Calculated properties

When rhombohedral Sr2SiCO6 [R32] (+3% biaxial strain parallel to (0001)) is calculated with PET-OMat-S (machine-learned potential), the average volume per atom is 16.1 Å³/atom.
We ran DFT-PBEsol on Ga3AlO6 [Cm] (+1.5% biaxial strain in the (001) plane) and found that its average volume per atom is 10.5 Å³/atom.